formula  system  theory  remark  lower bound on log10 of the ratio of the uptake rate on Cl-terminated SiGe to that on SiO₂ at 400 °C  lower bound on log10 of the ratio of the uptake rate on Cl-terminated SiGe to that on SiO₂ at 500 °C  lower bound on log10 of the ratio of the uptake rate on Cl-terminated SiGe to that on SiO₂ at 600 °C  upper limit of log10(uptake rate on Cl-terminated SiGe / uptake rate on SiO₂) at 400 °C  upper limit of log10(uptake rate on Cl-terminated SiGe / uptake rate on SiO₂) at 500 °C  upper limit of log10(uptake rate on Cl-terminated SiGe / uptake rate on SiO₂) at 600 °C
Si0.5Ge0.5(100)-(2×1), with one Cl on each dimer atom versus amorphous SiO2 with 4.1 OH per nm²  initial uptake of SiHCl3 with no inhibitor, at 10 Pa precursor  transition-state theory on optB88-vdW//r2SCAN+rVV10 (no better than guessing on published processes)  r2SCAN+rVV10 missed its lab check on sticking probabilities; first steps on ideal surfaces, not a film's selectivity; one patch of a glass that a learned potential made; the limits are for a further step that takes 1 s or no time; the slab has a lower form; this approach missed its lab check on selectivity; uptake on Cl-terminated SiGe may be too low  -19.2  -18.2  -17.5  -7.9  -6.7  -5.7